DFT results

With r²SCAN, we obtain for InGa3AlBP6 (P1) a ΔEf of -0.4 eV per atom.
Calculations on the (11-20) surface of InGaN2 (P3m1) (10.1 Å film) with HSE06@PBE yield an E_vac − E_VBM of 6.1 eV.
With SevenNet-l3i5 (machine-learned potential), we obtain for thorium manganese germanide (ThMn2Ge2) (I4/mmm) a lowest zone-center optical phonon frequency (negative if imaginary) of 95.16 cm^-1.
With PBEsol, we obtain for P at the N position (site 2 of 4) in titanium molybdenum nitride (TiMo7N8) (P3m1) (1 in 16) (remark: doubtful: it includes the strain energy of another functional's geometry) a substitutional energy of 2.3 eV.
Calculations on a 2D form of HgSiCSe (R3m) (4 layers) with PBE+rVV10L yield a workfunction of 4.1 eV.
Calculations on a (11-20)-oriented AlB2N3 surface (P3m1) (8.2 Å film) with PBEsol yield a surface energy per unit area of 1.3 J/m².
Calculations on D03 Mn3Ga with LDA (remark: not the ground state) yield a mean carrier speed at the Fermi energy of 1.764 10⁵ m/s and a highest spin moment of any atom of 0.000 μ_B. In experiments on Mn3Ga (D0_22, I4/mmm), the ordered moment is 3.29 μB (for Mn, 2b site, total magnitude, tilted 21 deg from c-axis, neutron diffraction).
With PBEsol, we obtain for a (001)-oriented film of iridium germanide (IrGe) (about 9 Å thick, with Si for the outermost Ge) a workfunction of 4.8 eV.
Calculations on a (110)-oriented chalcopyrite BeSnAs2 surface (11.9 Å film) with PBEsol+D3(BJ) yield an E_vac − E_VBM of 4.9 eV.
Calculations on a neutral P antisite on the Se site (3-fold site) in a sheet of AgP2BiSe6 (30-atom cell, from the pure elements) with PET-OMat-S (machine-learned potential) yield an E_f of 1.1 eV.
With rev-vdW-DF2, we obtain for a neutral O interstitial in HfTiSe4 (P-3m1) (24-atom cell, from the pure elements) an E_f of -2.0 eV.
With LDA, we obtain for a sheet of LaYGeI2 (R3m) (2 layers) (remark: doubtful: the smearing may have much effect on the result) an E_vac − E_VBM of 4.7 eV.
Calculations on Sb substituting for W (next to 6 S) in W2Mo2S7Te (P3m1) (1 in 6) with PBE+D3(BJ) yield a lattice parameter a of 3.242 Å, a unit-cell edge length c of 24.42 Å, a ⟨dNN⟩ (dopant site, 6-fold coordination) of 2.602 Å and a volumetric strain based on volume per atom of 2.487 %.
Calculations on the (110) facet of vanadium niobium oxide (VNbO4) (I41md) (7.0 Å film) with r²SCAN yield a highest spin moment of any atom of 1.469 μ_B.
With PET-MAD-S 1.6+D3(BJ) (machine-learned potential), we obtain for Al2AsSb (R3m) a mean atomic volume of 26 Å³/atom.
With PBE, we obtain for the Co-Pt-Cu-Al compound CoPt2CuAl8 (Cmmm) a theoretical energy band gap of 0.0 eV.